Simulation summary

crystal & symmetry & system & method & remark & result \\
\hline
Co_i in amorphous Ta$_2$O$_5$ & - & mean over cells' lowest sites & PBEsol on r2SCAN geometries & not checked against measurements; a learned potential made the glass; charge or spin leaves the guest in some cells; an electronic state is unsure; this method may prefer other sites & trap level E$_t$ − E$_v$ (0/+) 2.82 eV \\
h-BN & P63/mmc & B on N's site next to Si on B's site, at the measured lattice, charge +1 & DFT-r2SCAN & - & mean Bader charge on 3 B atoms at 3.0 Å from the defect centre 2.22 e; mean Bader charge on 2 B atoms at 3.4 Å from the defect centre 2.21 e; N Bader charge (one atom, 3.4 Å from the defect center) -2.18 e; mean Bader charge on 3 N atoms at 3.5 Å from the defect centre -2.20 e; N Bader charge (one atom, 3.9 Å from the defect center) -2.22 e \\
(0001) surface of β-Si$_3$N$_4$ covered with NH$_2$ (6.0 nm⁻²) and NH (6.0 nm⁻²) & - & reaction N-H* + N-AlMe(OiPr)* → (N)2Al(OiPr)* + CH4 (later ligand exchange; following N-H* + AlMe2(OiPr) → N-AlMe(OiPr)* + CH4; the grafted Al is bonded to one N and two NH2 of the surface), 1.50 nm² cell & RPBE//r2SCAN+rVV10 & not checked against measurements; other bonds change too & energy of the separated products relative to the initial state -0.96 eV; E$_{adsorbed}$ products − E$_{reactants}$, before desorption -0.81 eV; desorption energy of the gaseous byproduct -0.15 eV \\
amorphous 1:2:1 indium-gallium-zinc oxide & - & Ga atom (bonded to 4 O; to 5 O without the defect; 2.29 Å from the defect) at an O vacancy (charge +2; the missing O was bonded to 1 In, 2 Ga and 1 Zn; nearest metals In at 2.2 Å, Ga at 2.3 Å, Ga at 2.3 Å, Zn at 2.4 Å and Ga at 3.2 Å) & DFT-r2SCAN & not checked against measurements; a learned potential made the glass; includes a lasting rearrangement of the glass; without the cell's charged background, about 0.2 eV higher per unit of positive charge; with the core hole its sign may differ & initial-state Ga 1s binding energy relative to the average for gallium in the defect-free film 0.31 eV; initial-state ΔBE(Ga 1s) vs. the same atom without the defect 0.36 eV \\